## bare W(110) slab, one impact of a neutral 15 eV Ar atom, normal impact on a slab at 0 K, aimed 0.1 Å away from the topmost W, with a top W atom 0.10 Å off the incident axis and another W, 2.1 Å deep, 1.48 Å off it, taken when the force acting on the projectile is strongest
RPBE on r2SCAN geometries results
remark: not checked against measurements; one trajectory, not a mean
potential energy (relative to the slab at rest and the projectile far away): 13.64 eV